Calculated properties

## amorphous In-Ga oxide (In:Ga = 1:2), Ga atom (bonded to 5 O; 2.79 Å from the defect) at an O vacancy with one H 2.7 Å away (charge -1; as H on metal; the missing O was bonded to 1 In and 2 Ga; the metals nearest to the vacant site are Ga at 0.8 Å, In at 2.3 Å, Ga at 2.8 Å, Ga at 3.2 Å and Ga at 3.5 Å)
DFT-r2SCAN results
remark: not checked against measurements; a learned potential made the glass; metals trap two of the electrons, and in HSE06 such forms are almost never as stable as charge +1; without the cell's charged background, about 0.2 eV higher per unit of positive charge; with the core hole its sign may differ
initial-state Ga 1s core-level binding energy shift relative to the Ga average in the defect-free film: -0.16 eV
defect-induced initial-state shift in the Ga 1s binding energy of the same atom: 0.15 eV

## amorphous ternary oxide containing indium and gallium in a mole ratio of 1 to 5, Ga atom (bonded to 4 O; 3.92 Å from the defect) at an O vacancy holding one H (charge +1; as H on metal; the missing O was bonded to 3 Ga; nearest metals Ga at 1.9 Å, Ga at 2.2 Å, Ga at 2.5 Å, Ga at 3.4 Å and Ga at 3.4 Å)
DFT-r2SCAN results
remark: not checked against measurements; a learned potential made the glass; includes a lasting rearrangement of the glass; without the cell's charged background, about 0.2 eV higher per unit of positive charge; with the core hole its sign may differ
initial-state Ga 1s core-level binding energy shift relative to the Ga average in the defect-free film: -0.19 eV
defect-induced initial-state shift in the Ga 1s binding energy of the same atom: 0.06 eV